Computed values

We ran scalar-relativistic r2SCAN on an isolated system of one neutral ruthenium atom and one neutral indium atom (lowest state found, head-on (180° c.m. scattering), c.m. energies) (remark: not checked against measurements) and found that its closest-approach distance at 1 eV is 1.991 Å, its closest-approach distance at 3 eV is 1.894 Å, its closest-approach distance at 10 eV is 1.711 Å, its closest-approach distance at 30 eV is 1.481 Å, its closest-approach distance at 100 eV is 1.200 Å and its closest-approach distance at 300 eV is 0.943 Å.

We ran optB88-vdW//rev-vdW-DF2 on the H-transfer step from adsorbed CH$_2$NCH$_2$ to the Cu(111) surface, CH$_2$NCH$_2$* → CH$_2$NCH* + H* (remark: the same calculation in rev-vdW-DF2 missed its lab check) and found that its E$_{TS}$ − E$_{IS}$, with the adsorbed reactant as initial state is 1.27 eV.

We ran r2SCAN with half a core hole on an O atom (neighbours Zn at 2.00 Å (which has 4 O), Zn at 2.03 Å (4 O), In at 2.08 Å (4 O), In at 2.20 Å (5 O); 2.93 Å from the defect) at an O vacancy (charge 0; the missing O was bonded to 2 In and 2 Zn; nearest metals Zn at 1.8 Å, In at 1.9 Å, Zn at 2.2 Å, In at 2.5 Å and In at 2.9 Å) in amorphous InGaZnO_x (In/Ga/Zn molar ratio 2/1/2) (remark: such values missed their lab check; a learned potential made the glass; it may ionize in a larger cell) and found that its O K-edge absorption onset shift relative to the same atom without the defect is 0.26 eV and its ΔE$_{centroid}$ (O K-edge XAS, relative to the same atom without the defect) is 0.04 eV.

We ran DFT-PBEsol on the band of the Si-N stretch of NH2 bonded to Mo and Si (mixed with the motion of the slab's own bonds; one mode per cell) at the reacting site after the step Mo(CO)6 → Mo(CO)5* + CO on β-Si$_3$N$_4$(0001) surface terminated with 6.0 NH$_2$ and 6.0 NH per nm² (cell area 1.5 nm²) (remark: the product may have lower forms) and found that its d$_{avg}$ of the bonds involved in the stretching mode is 1.778 Å.

We ran r2SCAN with a full core hole on an O atom (of a hydroxyl; neighbours In at 2.19 Å (which has 6 O), In at 2.21 Å (6 O), In at 2.44 Å (6 O); H at 0.966 Å; 0.97 Å from the defect) at interstitial H (charge +1; as a hydroxyl; nearest metals Zn at 2.3 Å, In at 2.6 Å, In at 2.7 Å, In at 2.7 Å and Zn at 3.0 Å) in amorphous InGaZnO_x (In/Ga/Zn molar ratio 5/1/3) (remark: such values missed their lab check; a learned potential made the glass) and found that its O K-edge absorption onset shift relative to the same atom without the defect is 1.87 eV and its ΔE$_{centroid}$ (O K-edge XAS, relative to the same atom without the defect) is 1.00 eV.

When perovskite CaTiO3 with 5 Zr for Ti in 8 formula units (one quasi-random cell, stress-free, space group P1, pseudocubic axes a ≤ b ≤ c, single domain at 0 K and fixed strain) is calculated with DFT (LDA) (remark: not checked against measurements; the cell is polar, so this may be a frozen ferroelectric's response; r2SCAN+rVV10 overestimates undoped CaTiO3's permittivity), the large-signal permittivity along a over ±1 MV/cm is 53.0, the ΔP$_a$ at E = 1 MV/cm (stiffer polarity) is 4.59 μC/cm2, the stored energy density at 1 MV/cm along a (stiffer field polarity) is 2.30 J/cm³, the induced polarization along the a axis at 1 MV/cm for the softer field polarity is 4.61 μC/cm2 and the W$_{st}$ (1 MV/cm, E ∥ a, softer sense) is 2.30 J/cm³.

When the dissociation of adsorbed CH$_3$OH into adsorbed CH$_2$OH and H on CO-precovered Rh(111) (9.9 CO per nm²) (surface cell area 1.01 nm²) is calculated with optB88-vdW//rev-vdW-DF2 (remark: the same calculation in rev-vdW-DF2 missed its lab check on clean surfaces' barriers; the barrier may be too high, as the path starts above the reactants' lowest state; any barrier to entering the layer is left out), the transition-state level on the energy profile, with the gas-phase reactant as zero is 0.21 eV.

We ran transition-state theory with Eckart tunneling on PBE0-D3(BJ)//ωB97X-D3(BJ) on the gas-phase reaction Hf(CH3)2Cp2 + Si(OH)(OSiH3)3 → Hf(OSi(OSiH3)3)(CH3)Cp2 + CH4 (second reactant: a molecular model of a lone silanol; surface modeled: silica) (remark: not checked against measurements; overstated, as the saddle lies below the reactants) and found that its log10 of the bimolecular rate constant in cm³/(molecule·s) at 100 °C (high-pressure limit) is -18.4, its log10 of the bimolecular rate constant in cm³/(molecule·s) at 200 °C (high-pressure limit) is -18.4, its log10 of the bimolecular rate constant in cm³/(molecule·s) at 300 °C (high-pressure limit) is -18.4 and its log10 of the bimolecular rate constant in cm³/(molecule·s) at 400 °C (high-pressure limit) is -18.4.

We ran LAK on r2SCAN geometries on a Zn atom (with a share of the trapped electrons; neighbours O at 1.96, 2.05 and 2.05 Å; nearest metal In at 2.70 Å; 3.64 Å from the defect) at interstitial H (charge -1; as a hydroxyl; nearest metals Zn at 2.5 Å, In at 2.9 Å, Ga at 3.3 Å, Ga at 3.4 Å and Zn at 3.6 Å) in amorphous InGaZnO4 of low density (4.75 g/cm³) (remark: such values missed their lab check; a learned potential made the glass; it may ionize in a larger cell; metals trap two of the electrons, and in HSE06 such forms are almost never as stable as charge +1) and found that its ⁶⁷Zn quadrupole coupling C_Q (eQV_zz/h) is 28.6 MHz and its asymmetry parameter of the nuclear quadrupole interaction is 0.27.

When the hydrogen-hydrogen pair (H$_{\mathrm{i}}$–H$_{\mathrm{i}}$) in baddeleyite (ZrO$_2$) (charge 0, C1 symmetry, local vibrational mode: the highest of 4, mainly a stretch of H-H) is calculated with DFT-r2SCAN, the harmonic frequency ω is 4257 cm^-1 and the harmonic wavenumber with deuterium substituted for both of the defect's hydrogen atoms is 3012 cm^-1.

When the reaction 2 NH2* → NH3* + NH* on Mo/N-terminated β-Mo2N(001) is calculated with harmonic transition-state theory on optB88-vdW//rev-vdW-DF2 (remark: the same calculation in rev-vdW-DF2 missed its lab check on barriers; the barrier may be too low, as DFT didn't follow the whole path), the common logarithm of the rate constant of the forward reaction in s⁻¹ per site, at 200 °C and unit coverages is 6.6, the common logarithm of the rate constant of the forward reaction in s⁻¹ per site, at 300 °C and unit coverages is 7.8 and the common logarithm of the rate constant of the forward reaction in s⁻¹ per site, at 400 °C and unit coverages is 8.5.

When an O atom (bonded to 3 In at 2.03 to 2.18 Å) in amorphous InGaZnO_x (In/Ga/Zn molar ratio 4/2/3) (no defects, quench #6) is calculated with LAK on r2SCAN geometries (remark: such values missed their lab check; a learned potential made the glass), the C_Q(¹⁷O) is 4.67 MHz.